{"formula": "V5W7", "sg": "C2/m", "xc": "r2SCAN", "Drude plasma energy ħΩ_p [eV]": 6.42, "root mean square (RMS) electron velocity on the Fermi surface [×10⁵ m/s]": 6.15, "ρλ [×10⁻¹⁶ Ω m²]": 7.96, "lowest free-carrier plasma energy [eV]": 6.03, "ωp,max [eV]": 6.86, "best-axis ρλ [×10⁻¹⁶ Ω m²]": 6.85}
{"formula": "CeYO2S", "sg": "P3m1", "xc": "r2SCAN", "EFG Vzz (Y) [×10²¹ V/m²]": 0.52, "η of the EFG at Y": 0.00, "EFG Vzz (S) [×10²¹ V/m²]": 1.26, "η of the EFG at S": 0.00, "absolute value of eQV_zz/h at the sulfur nucleus [MHz]": 2.11, "highest-frequency S NQR line [MHz]": 1.06}
{"formula": "Sn3Te2S", "sg": "C2/c", "xc": "r²SCAN+rVV10", "CIE 1976 lightness": 85, "CIE a*": -2, "CIE b*": 0.00, "C*ab": 2}
{"formula": "YMg11In", "sg": "C2/m", "xc": "r2SCAN", "number of electrons outside the atoms per formula unit": 4.84}
{"formula": "CaAu9Bi2", "sg": "R-3m", "xc": "r2SCAN", "ΔHf [eV/atom]": -0.2}
{"formula": "cubic calcium metasilicate perovskite", "xc": "r2SCAN", "r2SCAN band gap without spin-orbit coupling [eV]": 4.89}
{"formula": "LaPdSnGe", "sg": "Cmcm", "xc": "r2SCAN", "Pd–Ge nearest-neighbor distance [Å]": 2.53, "Pd–Sn nearest-neighbor distance [Å]": 2.62, "La–Ge nearest-neighbor distance [Å]": 3.25}
{"formula": "ScMn6Sn2Ge4", "sg": "P6/mmm", "xc": "r2SCAN", "volume dependence of the magnetic moment, ∂ln m/∂ln V": 1.30, "K [GPa]": 105}